Calculated properties

We ran RPBE at r²SCAN's lattice on interstitial H next to interstitial H in α-quartz SiO2 in P3221 (charge 0, C2 symmetry, local vibrational mode: the only one, mainly a stretch of H-H) and found that its harmonic vibrational wavenumber is 4475 cm^-1. We ran rev-vdW-DF2 on the band of the free N-H stretch of weakly hydrogen-bonded NH2 bonded to Hf and Si (one mode per cell) at the reacting site before the step N-HfCl3* + NH3 → N-HfCl2(NH2)* + HCl (earlier: HfCl4 binds at N-H and loses Cl as HCl) on β-Si$_{3}$N$_{4}$(0001) with 6.0 NH$_{2}$/nm² and 6.0 NH/nm² (cell area 1.5 nm²) (remark: such values missed their lab check in r2SCAN+rVV10) and found that its ω$_{harm}$ is 3364 cm^-1. We ran GGA-PBEsol on the band of the symmetric Si-H stretch of SiH2 bonded to C and Ge (one mode per cell) at the reacting site after the step SiH3CH3(g) → SiH2CH3* + H* (at neighbouring atoms of two dimers in one row (bare Si and bare Ge)) on bare Si(001)-2×1 (cell area 2.4 nm²) (remark: the product may have lower forms) and found that its ω$_{harm}$ is 2135 cm^-1. We ran r²SCAN on the (Vac$_{O}$–H$_{i}$) defect complex in alpha-aluminium oxide (charge +1, C2 symmetry, local vibrational mode: the 3rd highest of 3) (remark: the H fills the vacancy) and found that its harmonic vibrational wavenumber is 980 cm^-1. We ran RPBE at r²SCAN's lattice on the (Si$_{Hf}$–O$_{i}$) defect complex in monoclinic hafnium dioxide in P2$_{1}$/c, #14 (charge +1, at a 3-fold site of O, C1 symmetry, local vibrational mode: the only one, mainly a stretch of O-O) (remark: its lab check passed, but had no case like this) and found that its harmonic vibrational wavenumber is 1002 cm^-1.